VPd<sub>2</sub>Au (space group R-3m, No. 166) by WC → computed electronic band gap 0.00 eV
C<sub>6</sub>H<sub>7</sub>N<sub>3</sub>O<sub>3</sub> (space group P2<sub>1</sub>/c, No. 14), (001)-plane biaxial strain: +1.6%, cell clamped out of plane by optB88-vdW (remark: doubtful) → directional harmonic mean hole mass ⟨1/m<sub>h</sub>*⟩⁻¹ 5.857 m_e
cadmium silicon diphosphide chalcopyrite, -0.75% (001) biaxial strain by LDA → average electron effective mass 0.33 m_e
Hf<sub>4</sub>NiPd<sub>7</sub>Al<sub>4</sub> (space group P-43m, No. 215) by r2SCAN → calculated density 10.56 g/cm³, nearest-neighbor distance averaged over all atoms 2.724 Å, unit-cell edge length a 6.347 Å, average Al-site bond length (14 nearest neighbors) 2.931 Å
3R-niobium(IV) sulfide by r²SCAN+D3(BJ) → unit-cell edge length a 3.329 Å, lattice constant c 18.14 Å, calculated density 4.492 g/cm³, nearest-neighbor distance averaged over all atoms 2.470 Å, minimum first-shell distance around S 2.468 Å, longest S bond length in the first coordination shell 2.473 Å [measured: a = 3.33, c = 17.81 Å (rhombohedral), density 4.4 g/cm³ (rhombohedral, 298 K)]
Fe<sub>5</sub>Ni<sub>6</sub>Al (space group Immm, No. 71), under uniaxial strain of +0.75% in the [001] direction by PBEsol → magnetic moment 1.29 μB per atom
C<sub>20</sub>H<sub>10</sub>N<sub>2</sub> (space group P-1, No. 2), at a pressure of 2 GPa by TASK → average electron effective mass 2.46 m_e
Cs<sub>4</sub>Li<sub>3</sub>AgTi<sub>2</sub>Te<sub>8</sub> (space group C2, No. 5), -1% (001) biaxial strain by optB88-vdW → computed electronic band gap 1.38 eV